Simulation summary

tetragonal Cu2 Gd1 O4 in I41/a, #88 by PBEsol -> softest optical mode frequency at q = 0 (negative if unstable) 138.1 cm⁻¹
monoclinic C12H12S4 in P21/c, #14, P = 2 GPa by r2SCAN+D3(BJ) -> softest optical mode frequency at q = 0 (negative if unstable) 27.08 cm⁻¹
C20H12As4S4 in C2/c by HSE06+D3(BJ) -> softest optical mode frequency at q = 0 (negative if unstable) 10.98 cm⁻¹
orthorhombic Ir5 Mo1 Ru1 Ta1 in Pmm2, #25 by SevenNet-0 (machine-learned potential) -> softest optical mode frequency at q = 0 (negative if unstable) 53.20 cm⁻¹
orthorhombic Cd2 Pb1 Sn1 Te4 in Pmmm, #47 by SevenNet-l3i5 (machine-learned potential) -> softest optical mode frequency at q = 0 (negative if unstable) -35.01 cm⁻¹
monoclinic P1 Pd3 Pt1 in C2/m, #12 by PET-MAD-S 1.6 (machine-learned potential) -> softest optical mode frequency at q = 0 (negative if unstable) 13.82 cm⁻¹
hexagonal Au1 C2 Hg1 Ta4 in P-6m2, #187 by PET-OMAD-S (machine-learned potential) -> softest optical mode frequency at q = 0 (negative if unstable) 46.28 cm⁻¹
WPd in P4/nmm by PET-MAD-S 1.6 (machine-learned potential) -> softest optical mode frequency at q = 0 (negative if unstable) 102.7 cm⁻¹
monoclinic Ca3 S1 Se2 in Pm, #6 by PET-OMAD-S (machine-learned potential) -> softest optical mode frequency at q = 0 (negative if unstable) 25.49 cm⁻¹
rhombohedral C4 Hf2 Si1 Zr1 in R3m, #160 by PET-OMat-S (machine-learned potential) -> softest optical mode frequency at q = 0 (negative if unstable) 52.16 cm⁻¹
C15 ZrCo2 in Fd-3m, #227, under biaxial strain of +0.5% in the (001) plane by MACE-MPA-0 (machine-learned potential) -> softest optical mode frequency at q = 0 (negative if unstable) 103.8 cm⁻¹
tetragonal Ga1 Hf1 Mg2 in P4/mmm, #123 by MACE-MPA-0 (machine-learned potential) -> softest optical mode frequency at q = 0 (negative if unstable) 118.7 cm⁻¹
hexagonal S1 Se1 Sn1 in P63mc, #186, under biaxial strain of +1% in the (0001) plane by rev-vdW-DF2 -> softest optical mode frequency at q = 0 (negative if unstable) 23.59 cm⁻¹
tetragonal Ag1 In1 Se2 in P42/m, #84 by PBEsol (remark: doubtful: it relaxed to a cell whose proportions differ from the given one's by over 8%) -> softest optical mode frequency at q = 0 (negative if unstable) 38.95 cm⁻¹, orientationally averaged electronic relative permittivity ε_r,∞ 5.451, mean long-wavelength refractive index 2.335, n_e − n_o 0.268; vs experimental value: Ag1 In1 Se2 (I-42d): size of the birefringence = 0.003 (ne > no); Ag1 In1 Se2 (chalcopyrite, I-42d): electronic permittivity = 7.2, refractive index = 2.62 (at 10600 nm)
tetragonal Ag1 Nb8 in I4/mmm, #139 by PBEsol -> softest optical mode frequency at q = 0 (negative if unstable) 105.5 cm⁻¹
monoclinic Ba1 Mo2 O5 in C2/m, #12 by PET-OMat-S (machine-learned potential) -> softest optical mode frequency at q = 0 (negative if unstable) -165.8 cm⁻¹
Cd2PbS3 in I4/mmm by SevenNet-l3i5 (machine-learned potential) -> softest optical mode frequency at q = 0 (negative if unstable) -50.33 cm⁻¹
hexagonal Al1 B2 in P6/mmm, #191, using the MgB2 cell parameters by PBEsol -> softest optical mode frequency at q = 0 (negative if unstable) 197.7 cm⁻¹
orthorhombic Au1 Cs1 Hg1 S2 in Cmme, #67 by PBEsol -> softest optical mode frequency at q = 0 (negative if unstable) 21.03 cm⁻¹, orientationally averaged electronic relative permittivity ε_r,∞ 6.014, mean long-wavelength refractive index 2.452
hexagonal Ge6 Nb1 Ni6 in P6/mmm, #191 by PBEsol -> softest optical mode frequency at q = 0 (negative if unstable) -41.39 cm⁻¹
tetragonal Au4 Nb3 in I4/mmm, #139 by MACE-MPA-0 (machine-learned potential) -> softest optical mode frequency at q = 0 (negative if unstable) 51.82 cm⁻¹
monoclinic Ni1 Si3 Zr1 in P2/m, #10 by PBEsol -> softest optical mode frequency at q = 0 (negative if unstable) 83.10 cm⁻¹
monoclinic Al1 N1 O8 Sc4 Si1 in P21/c, #14 by r2SCAN -> softest optical mode frequency at q = 0 (negative if unstable) 84.97 cm⁻¹, orientationally averaged electronic relative permittivity ε_r,∞ 4.001, mean long-wavelength refractive index 2.000
monoclinic Co2 Fe1 Ni2 Pt4 in Cm, #8 by PET-OMat-S (machine-learned potential) -> softest optical mode frequency at q = 0 (negative if unstable) 79.71 cm⁻¹
monoclinic Co1 Ir2 Si4 in C2/m, #12 by SevenNet-l3i5 (machine-learned potential) -> softest optical mode frequency at q = 0 (negative if unstable) 83.40 cm⁻¹
tetragonal Au1 Ni8 Pd1 V2 in P-4m2, #115 by MACE-MPA-0 (machine-learned potential) -> softest optical mode frequency at q = 0 (negative if unstable) 72.84 cm⁻¹
tetragonal C1 Rh1 Y1 in P42/mmc, #131 by PBEsol -> softest optical mode frequency at q = 0 (negative if unstable) 76.43 cm⁻¹
orthorhombic Mo1 Sn1 V2 in Ama2, #40 by SevenNet-0 (machine-learned potential) -> softest optical mode frequency at q = 0 (negative if unstable) 65.02 cm⁻¹
orthorhombic Al4 As4 B1 P1 in Imm2, #44 by GFN1-xTB (tight binding) -> softest optical mode frequency at q = 0 (negative if unstable) 19.02 cm⁻¹
tetragonal Cr1 Hf2 Ni1 in P4/mmm, #123 by PBEsol -> softest optical mode frequency at q = 0 (negative if unstable) 83.51 cm⁻¹
monoclinic As1 In1 O4 in P21/c, #14 by SevenNet-l3i5 (machine-learned potential) -> softest optical mode frequency at q = 0 (negative if unstable) 99.64 cm⁻¹
orthorhombic In1 Pb1 Pt10 in Pmmm, #47 by PBEsol -> softest optical mode frequency at q = 0 (negative if unstable) 38.20 cm⁻¹